First-principles data

| Compound | System | Functional | Remark | C_Q (e²qQ/h) of ¹⁷O [MHz] |
|---|---|---|---|---|
| low-density amorphous structure of InGaZnO<sub>4</sub> at 5.53 grams per cubic centimetre | O atom (bonded to 4 In; 2.71 Å from the defect) at an O vacancy holding one H (charge +1; as H on metal; the missing O was bonded to 4 In; nearest metals In at 2.2 Å, In at 2.3 Å, In at 2.5 Å, In at 2.5 Å and Ga at 3.5 Å) | LAK on r2SCAN geometries | such values missed their lab check; a learned potential made the glass | 2.85 |